1. GaAlO2 [R-3m], electrons: r2SCAN+SOC (remark: The undoped crystal's own electrons and holes change the coefficient by 10 μV/K or more up to 10²⁰ per cm³ at 300 K, up to 10²⁰ at 600 K and up to 10²⁰ at 900 K, and the second set's often at heavier doping and lower temperature too. Those values, of which some even have their sign reversed, hang on the overlap, and on giving electrons and holes the same relaxation time. r2SCAN can close a real gap. HSE06 gives these bands a gap of 0.08 eV) highest power factor over relaxation time (with a coefficient of at least 100 microvolt per K, 600 K) 72 ×10¹⁰ W/(m K² s)
2. AgTaWO6 [R3]: r²SCAN largest longitudinal e 9.42 C/m², size of hydrostatic d 14.1 pC/N, largest longitudinal g 90.6 mV m/N, largest thickness coupling k2 51.6 %, largest shear thickness coupling k2 90.6 %
3. K2CaC2O6 [R-3m], conduction-band electrons: r2SCAN+SOC highest power factor over relaxation time (300 K) 5.3 ×10¹⁰ W/(m K² s), highest power factor over relaxation time (600 K) 17 ×10¹⁰ W/(m K² s), highest power factor over relaxation time (900 K) 30 ×10¹⁰ W/(m K² s)
4. Co7Hf4Ge6 [Im-3m]: r²SCAN mean phonon frequency (Hf) 117 cm-1, mean phonon frequency (Co) 212 cm-1, mean phonon frequency (Ge) 208 cm-1
5. Al5CuSe8 [P-42m], evaluated at temperature T = 600 K: r²SCAN cubic forces at classical thermal displacements percent of harmonic 25, four phonon percent of heat carrying phonons scattering 18, tunnelling percent of conductivity 7
6. titanite-type CaGe2O5 [C2/c]: r²SCAN percent change of axes for 1 percent of volume (a) 0.54, percent change of axes for 1 percent of volume (b) 0.22, percent change of axes for 1 percent of volume (c) 0.39
7. Mo4Lu2O15 [P2_1/c]: r²SCAN highest polar longitudinal frequency 1000 cm-1
8. Sr3ScRhO6 [R-3c], electrons: r2SCAN+SOC (remark: The electrons are so heavy that they may hop rather than move in bands, which the calculation assumes) Seebeck coefficient at 900 K (doping 1e+18 per cm³) -874 μV/K, Seebeck coefficient at 900 K (doping 1e+19 per cm³) -676 μV/K, Seebeck coefficient at 900 K (doping 1e+20 per cm³) -478 μV/K, Seebeck coefficient at 900 K (doping 1e+21 per cm³) -278 μV/K
9. ZnMgSe2 [R3m]: r2SCAN+rVV10 and r2SCAN largest shear thickness coupling k2 0.9 %, largest clamped film e31f 0.18 C/m², largest harvesting figure 0.4 GPa
10. Mg3Nb6O11 [P-3m1], O 1s core level, reference: IrO2, in space group 136: r²SCAN binding energy from the valence band top 530.71 eV, binding energy shift 0.71 eV, initial state part of the shift -0.50 eV, screening part of the shift 1.21 eV
11. Ba2Ca2BiSbO [I4mm], at 300 K: r2SCAN+rVV10 frequency below which heat is carried in 100 nm grains (50%) 51 cm-1, frequency below which heat is carried in 100 nm grains (90%) 187 cm-1
12. CaCu2O4 [Pmna], holes: r2SCAN+SOC (remark: The undoped crystal's own electrons and holes change the coefficient by 10 μV/K or more up to 10¹⁹ per cm³ at 900 K, and the second set's often at heavier doping and lower temperature too. Those values, of which some even have their sign reversed, hang on the gap, and on giving electrons and holes the same relaxation time. r2SCAN usually makes a gap too narrow. HSE06 gives these bands a gap of 2.52 eV) Seebeck coefficient at 300 K (doping 1e+18 per cm³) 713 μV/K, Seebeck coefficient at 300 K (doping 1e+19 per cm³) 515 μV/K, Seebeck coefficient at 300 K (doping 1e+20 per cm³) 318 μV/K, Seebeck coefficient at 300 K (doping 1e+21 per cm³) 140 μV/K
13. BeCdTe2 [Cm], evaluated at temperature T = 600 K: r2SCAN+rVV10 median free path (heat carriers) 46 nm, median speed (heat carriers) 1.8 km/s, median lifetime (heat carriers) 26 ps
14. TlCd(NO2)3 [R3]: HSE electronic permittivity 3.08, refractive index 1.75, birefringence 0.001, reflectance below the gap 0.075, electronic polarisability 15.0 Å³ per formula unit
15. K3Sb2N2O6F7 [C2/m], conduction-band electrons: r2SCAN+SOC Seebeck coefficient at 600 K (doping 1e+18 per cm³) -729 μV/K, Seebeck coefficient at 600 K (doping 1e+19 per cm³) -530 μV/K, Seebeck coefficient at 600 K (doping 1e+20 per cm³) -331 μV/K, Seebeck coefficient at 600 K (doping 1e+21 per cm³) -119 μV/K
16. La3CuSiS7 [P63], at 600 K: r²SCAN frequency below which heat is carried in 100 nm grains (50%) 44 cm-1, frequency below which heat is carried in 100 nm grains (90%) 114 cm-1